Computed values

Formula  Space group  Case  Functional  Remark  Result
monoclinic Ga2O3  -  missing O atom complexed with a Li-for-Ga substitution, charge -2, on the O site with 3 Ga at 1.84 to 1.94 Å and the Ga site with 6 O at 1.94 to 2.07 Å, atom: Ga with 3 O at 1.90 to 1.95 Å and 1 Ga at 2.46 Å, 1.6 Å from the defect  r2SCAN ΔSCF  such values missed their lab check, which had only other elements  Ga 2p core-level shift relative to the same site in the perfect crystal -0.98 eV; Ga 2p XPS chemical shift vs. the mean of all gallium sites in the defect-free crystal -0.93 eV; initial-state component of the gallium 2p XPS chemical shift, referenced to the same crystallographic site in the defect-free host -0.56 eV; final-state relaxation contribution to the Ga 2p BE shift from the perfect-lattice value at the same site -0.42 eV
single C atom on free-standing 1L h-BN with a one-ring hexavacancy  -  at its landing site  r2SCAN+rVV10  -  guest–midplane distance 0.02 Å; net Bader charge of carbon -0.20 e; magnetic moment of C inside the projector-augmented-wave sphere 0.83 Bohr magnetons; minimum guest-to-sheet carbon–nitrogen distance r_min 1.42 Å; minimum guest-to-sheet carbon–boron distance r_min 1.62 Å; largest sheet-atom displacement 0.42 Å
low quartz (O2Si)  -  missing Si atom complexed with a P-for-Si substitution, total magnetic moment 2 μB for q = +1 and 1 μB for q = 0  DD-r2SCAN  one vibration describes it poorly; from an extrapolated curve; such barriers missed their lab check, and real ones can be far lower  classical hole trapping barrier from configuration-coordinate potential energy curves, defect charge 0 before capture 0.84 eV
atomic N at the stepped Ir(211) surface  -  least strongly bound atom of the N adlayer (5.5 nm⁻², 4 per cell), lowest-energy site, other adatoms remaining on the surface  rev-vdW-DF2  metastable, as a structure with two adatoms bonded lies lower  signed vertical distance of N above the clean slab's top atoms 1.33 Å; nearest N–Ir separation 1.86 Å; distance from N to its nearest N neighbor in the adlayer 3.32 Å; net Bader charge of N -0.57 e
regular C-C bond near the interface of SiO2 with the (0001) and (000-1) faces of 4H-SiC (model 4)  -  1.1 Å into the 4H-SiC from interface 1, the Si face, (0001), of 4H-SiC against SiO2, total charge 0, reaction: C-C + H2S → C-SH + H-C  HSE06 + transition-state theory with a kT/h prefactor  one path at one site in one model; an end point may not be fully relaxed; more than one step, with one saddle converged; not checked against measurements  order of magnitude, log10(k/s⁻¹), of the forward rate with zero-point vibrational energy correction at 125 °C -25.8; order of magnitude, log10(k/s⁻¹), of the forward rate with zero-point vibrational energy correction at 400 °C -9.7
the reaction Si3H8* → SiH3SiH2SiH2* + H* on Ru/Si-terminated CsCl-type RuSi(110) precovered with 7.2 Cl per nm²  -  0.97 nm² cell  rev-vdW-DF2  the barrier may be too high, as the path starts above the reactants' lowest state; the saddle has no imaginary mode on a rigid slab; the surface itself rearranges; the layer rearranges into a higher form than its reference, and a lower one may exist; the saddle is mainly another motion than the bond's breaking  d(Si–H) at the transition state for the bond being cleaved 2.87 Å; Bader charge on the adsorbate in the transition state (net) 0.53 e; ZPE difference between transition state and initial state -0.01 eV
hydroxylated monoclinic ZrO2(001), with 7.5 bridging OH per nm²  -  band of the bend of OH bonded to Hf and two Zr (the lower in wavenumber of 2 such; one mode per cell) at the reacting site after the step O-H* + HfCl4 → O-HfCl3* + HCl, 1.1 nm² cell  r2SCAN+rVV10  the product may have lower forms; less sure, as it couples to atoms that were held  assigned motion's contribution to the vibrational band 67 %
amorphous ZrO2/amorphous Al2O3 heterostructure  -  O atom (bonded to 3 Zr at 1.96 to 2.27 Å; 1.7 Å from the defect's centre; 0.5 Å into the amorphous ZrO2 from the interface) at an O vacancy (charge +2; 0.9 Å into the amorphous Al2O3 from the interface) in a stack  PBEsol ΔSCF on HSE06 geometries  atoms' shifts narrowly missed their lab check; one small model of the interface; includes a wider rearrangement of the stack; atoms move off their sites  ΔBE(O 1s) vs. the interior mean of defect-free amorphous ZrO2 0.33 eV; initial-state term of the O 1s XPS chemical shift, measured from the mean peak position within the amorphous ZrO2 layer of the model without the defect 0.24 eV; screening contribution to the O 1s binding-energy shift with respect to the average inside the a-ZrO2 without the defect 0.09 eV
Σ51 (551)[1-10] symmetric tilt grain boundary in fcc Cu  -  0 K tensile test along the boundary normal without Poisson contraction, 48-site bicrystal, smallest width 2.5 Å, boundary separation 12 Å, cutoff energy 450 eV, strain referenced to the pristine bicrystal length, tensile positive  RPBE  -  normal stress at 0% elongation -0.5 GPa; normal stress at 3% elongation 3.8 GPa; normal stress at 6% elongation 7.2 GPa; normal stress at 9% elongation 9.9 GPa; normal stress at 12% elongation 11.9 GPa; normal stress at 15% elongation 13.0 GPa
AlN  P63mc  H on N's site at the threading mixed (a+c) dislocation, Burgers vector 1/3⟨11-23⟩, line along [0001], glide plane (1-100), lowest core structure found, one defect per 10.0 Å of line  DFT-r2SCAN  this method missed its lab check in Si; the core shifts or is rebuilt, so it depends on the defects' spacing; may not be converged with the cell's size  segregation energy to the dislocation with E_F at VBM + 0.9 eV, sign chosen so that positive means attraction 3.61 eV; segregation energy to the dislocation with E_F at VBM + 3.58 eV, sign chosen so that positive means attraction 4.81 eV
a-InZnO (In:Zn = 1:2)  -  In atom (bonded to 5 O and 1 H; to 5 O without the defect; 2.04 Å from the defect) at interstitial H (charge -1; as H on metal; nearest metals In at 1.9 Å, In at 2.0 Å, Zn at 2.8 Å, In at 2.9 Å and Zn at 3.1 Å)  DFT-r2SCAN  not checked against measurements; a learned potential made the glass; usually not the lowest form at this charge; without the cell's charged background, about 0.2 eV higher per unit of positive charge; with the core hole its sign may differ  In 1s binding energy shift in the initial-state approximation, relative to the In mean in the pristine film -0.43 eV; initial-state indium 1s core-electron binding energy minus that of the same atom without the defect -0.06 eV
gaseous GeMe3(CF3)  -  name: trimethyl(trifluoromethyl)germane  G0W0@ωB97X-D3(BJ)//ωB97X-D3(BJ)  not checked against measurements  ionization energy of occupied level 13, counted from the highest, degenerate levels grouped 22.5 eV; ionization energy of occupied level 14, counted from the highest, degenerate levels grouped 22.8 eV; ionization energy of occupied level 15, counted from the highest, degenerate levels grouped 23.6 eV; ionization energy of occupied level 16, counted from the highest, degenerate levels grouped 37.5 eV; ionization energy of occupied level 17, counted from the highest, degenerate levels grouped 40.0 eV
the reaction Al(acac)(CH3)2* → Al(acac)(CH3)* + CH3* on Mo(111)  -  acac: acetylacetonate  harmonic transition-state theory on optB88-vdW//rev-vdW-DF2  the same calculation in rev-vdW-DF2 missed its lab check on barriers  log10(k_f/s⁻¹) at 200 °C 7.3; log10 of the backward rate constant in site⁻¹ s⁻¹ at 300 °C and unit coverages 6.0
Si(110) with adsorbed H covering the rest of the surface  -  band of the symmetric Si-Cl stretch of Cl bonded to Si (mixed with the motion of the slab's own bonds; Si-Si stretch of Si bonded to three Cl and Si; the lower in wavenumber of 2 such; one mode per cell) at the reacting site after the step SiCl4(g) → SiCl3* + Cl* (at two bonded surface atoms (bare Si and bare Si)), cell area 1.3 nm²  r2SCAN+rVV10  the product may have lower forms; less sure, as it couples to atoms that were held  assigned motion's contribution to the vibrational band 25 %
gaseous TaHCl  -  name: chlorohydridotantalum  G0W0@ωB97X-D3(BJ)//ωB97X-D3(BJ)  not checked against measurements; a ground state's spin is unsure  ionization energy of occupied level 7, counted from the highest, degenerate levels grouped 24.7 eV
CHOH adsorbate on the Al/Ru-terminated RuAl(110) facet  -  -  r2SCAN+rVV10//rev-vdW-DF2  the same calculation in rev-vdW-DF2 missed its lab check; the slab's lower magnetic state isn't used  energy of formation from CH4(g), H2O(g) and H2(g) 0.97 eV